At the r2SCAN+D4 level, hexagonal InGaO3 (space group P63/mmc) (-0.75% axial strain in the [11-20] direction) shows an εs of 11.5. According to r2SCAN0, trigonal LiScTe2 (space group P-3m1) has a calculated energy gap of 2.14 eV.